DFT results

MgZn5STe2Se3 (Pm) by hybrid DFT (HSE06) → V/N 25 Å³/atom
SnSiTe3 (#2), Sb_Sn, 1/6 substitution by mBEEF (remark: doubtful: it includes the strain energy of another functional's geometry) → substitution energy 0.6 eV
Ir6Al2B, film with its surfaces parallel to the (111) planes, roughly 9 angstroms thick, using the ordered phase's crystallographic axes by DFT-PBEsol → unit-cell parameter a 5.549 Å, average nearest-neighbor distance 2.179 Å, geometric thickness (center to center of the outermost atoms) 6.699 Å
cubic CsK2Sb, (110) surface plane, slab thickness = 6.0 Å by hybrid DFT (HSE06) → calculated bandgap energy 0.6 eV; vs measured: CsK2Sb (cubic, AlCu2Mn type, Fm-3m): band gap 1.0 eV (p-type)